- Ca2AlMoO6 in P21/c: r2SCAN+U Curie point 31 K, T_ord (mean field) 40 K, Weiss temperature 40 K, energy width of the spin-wave spectrum 38 meV, spin-wave stiffness 94 meV Å², A_ex 0.34 pJ/m
- Mn(PO4)F in No. 2: r2SCAN+U Curie point 46 K, T_ord (mean field) 67 K, Weiss temperature 67 K, energy width of the spin-wave spectrum 23 meV, spin-wave stiffness 32 meV Å², A_ex 0.50 pJ/m
- VO2 in No. 14: r2SCAN+U Curie point 195 K, T_ord (mean field) 266 K, Weiss temperature 262 K, energy width of the spin-wave spectrum 243 meV, spin-wave stiffness 246 meV Å², A_ex 3.2 pJ/m [experimental value: VO2 (P42/mnm): Curie-Weiss temperature = -629 K (fit above the metal-insulator transition)]
- Tl2VBr6 in No. 12: r2SCAN+U+rVV10 Curie point 7.0 K, T_ord (mean field) 9.9 K, Weiss temperature 9.9 K, energy width of the spin-wave spectrum 13 meV, spin-wave stiffness 35 meV Å², A_ex 0.05 pJ/m
- Cu(HSO4)2 in No. 14: r2SCAN+U Curie point 2.9 K, T_ord (mean field) 4.0 K, Weiss temperature 4.0 K, energy width of the spin-wave spectrum 4.1 meV, spin-wave stiffness 9.8 meV Å², A_ex 0.03 pJ/m
- Ba2InMoO6 in R-3m: r2SCAN+U Curie point 12 K, T_ord (mean field) 16 K, Weiss temperature 15 K, energy width of the spin-wave spectrum 15 meV, spin-wave stiffness 40 meV Å², A_ex 0.11 pJ/m
- SrNi2F8 in No. 5: r2SCAN+U Curie point 25 K, T_ord (mean field) 41 K, Weiss temperature 41 K, energy width of the spin-wave spectrum 34 meV, spin-wave stiffness 35 meV Å², A_ex 0.20 pJ/m
- W2Cr3Fe in R-3m: r²SCAN Curie point 337 K, T_ord (mean field) 477 K, Weiss temperature 477 K, energy width of the spin-wave spectrum 154 meV